Computed values

compound  space group  functional  mean distance from the Ge site to its 4 nearest neighbours [Å]
ordered Ge₀.₅Si₀.₅O₂  #3  DFT-r2SCAN  1.737